## TcOCl2 (Immm)
r2SCAN+rVV10 results
nearest neighbours (Tc–O): 1.84 Å
nearest neighbours (Tc–Cl): 2.41 Å

## Mg2FeWO6 (P2_1/c)
r2SCAN+U results
nearest neighbours (W–O): 1.91 Å
nearest neighbours (Fe–O): 1.97 Å
nearest neighbours (Mg–O): 2.04 Å